Simulation summary

an extra Sn atom in amorphous AlN, charge +1, Fermi level at mid-gap, mean over cells' lowest sites; r²SCAN+rVV10 on r²SCAN geometries (remark: not checked against measurements; a learned potential made the glass; the glass settled further in some cells); formation energy in the Sn-rich limit (bulk Sn reference): 2.40 eV; incorporation energy relative to an isolated Sn atom: -0.99 eV
Rh (Fm-3m), W on Rh's site; optB86b-vdW on r²SCAN geometries (remark: not checked against measurements); W defect formation energy (reference: elemental bulk W): -1.11 eV
Si27C18O45H54 model of porous organosilicate glass (SiCOH) with two methyls for every three silicon atoms, one HCl molecule, energetically preferred site in one glass model, centered 2.74 Å from the nearest atom of the unperturbed network, closest approach H–O at 1.79 Å; PBE0-D3(BJ) on r²SCAN+rVV10 geometries (remark: not checked against measurements; the glass is a bond-switching model); dissolution energy (referenced to the free gas, negative if favorable): -0.43 eV
amorphous SiN:H network in which H makes up 20% of the atoms (Si44N62H26 cell), one CH4 molecule, lowest-energy solute site in one amorphous cell, centred 2.72 Å from the nearest atom of the solute-free host, minimum solute–host separation r(H–H) = 2.21 Å; PBE0-D3(BJ) on r²SCAN+rVV10 geometries (remark: not checked against measurements; the glass is a bond-switching model); dissolution energy (referenced to the free gas, negative if favorable): -0.48 eV
hexagonal HfB2 (hafnium diboride) (P6/mmm, no. 191), copper at the hafnium position (Cu_Hf); optB86b-vdW on r²SCAN geometries (remark: not checked against measurements; may not be converged with the cell's size); heat of solution of copper (references: bulk Cu and bulk Hf): 4.78 eV
indium interstitial in amorphous Ta2O5, net charge +2, Fermi energy at midgap, cell average over ground-state sites; r²SCAN+rVV10 on r²SCAN geometries (remark: not checked against measurements; a learned potential made the glass); formation energy in the In-rich limit (bulk In reference): -0.82 eV; incorporation energy relative to an isolated In atom: -3.47 eV
interstitial Zn impurity in hydrogenated silicon nitride dielectric (amorphous SiN:H, [H] = 20 at.%), net charge +2, Fermi energy at midgap, cell average over ground-state sites; r²SCAN+rVV10 on r²SCAN geometries (remark: not checked against measurements; the glass is a bond-switching model; the guest binds to a flaw of the glass in some cells); formation energy in the Zn-rich limit (bulk Zn reference): 2.10 eV; incorporation energy relative to an isolated Zn atom: 0.42 eV
Ga-atom interstitial in amorphous SiCN:H film material with hydrogen concentration of 21 at.%, net charge +2, Fermi energy at midgap, cell average over ground-state sites; HSE06 on r²SCAN geometries (remark: not checked against measurements; the glass is a bond-switching model; the guest binds to a flaw of the glass in some cells; the glass settled further in some cells); incorporation energy relative to an isolated Ga atom: -1.23 eV
gallium interstitial in amorphous Si3N4, net charge +2, Fermi energy at midgap, cell average over ground-state sites; DD-PBE0 on r²SCAN geometries (remark: not checked against measurements; a learned potential made the glass; the guest binds to a flaw of the glass in some cells; the glass settled further in some cells; charge or spin leaves the guest in some cells); incorporation energy relative to an isolated Ga atom: -0.77 eV
TaN (P-6m2), Ru on N's site, rich limits set by the pure elements or spontaneous vacancies, ignoring other compounds; optB86b-vdW on r²SCAN geometries (remark: not checked against measurements; may not be converged with the cell's size); defect formation energy of dissolved Ru, Ta-rich chemical potentials, bulk Ru reference: 8.20 eV; defect formation energy of dissolved Ru, N-rich chemical potentials, bulk Ru reference: 10.87 eV
cubic AlOs (Pm-3m, no. 221), C bound to the Al vacancy, C adjacent to 4 Os and 1 Al, including the cost of creating the vacancy, CH4 as C source with H2 as by-product, elemental reservoir for the removed Al; RPBE on rescaled r²SCAN geometries (remark: not checked against measurements); energy of solution ΔE_sol (ZPE not included): 5.15 eV; heat of solution with the ZPE correction calculated in r2SCAN: 4.61 eV
an extra Ru atom in amorphous Ni60Nb40, relaxed from the largest voids, mean over sites; PBEsol on r²SCAN geometries (remark: not checked against measurements; a learned potential made the glass); formation energy in the Ru-rich limit (bulk Ru reference): 0.15 eV; E_sol(TS) of the lowest-barrier hop, ref. bulk Ru: 1.58 eV